Computed values

## second transition state in the aqueous oxidation of the Si-Sb bond of Si(OH)3-SbH2 (a cluster model of antimony-doped silicon) by H2O2, 3 further explicit waters, etchant at 1 mol/L, multistep oxidation; at this point: Sb-O forms, Si-Sb breaks, O-O breaks and H transfer
B3LYP-D4/C-PCM results
Si-Sb distance (bond to the leaving group): 2.800 Å
magnitude of the imaginary frequency: 424 cm-1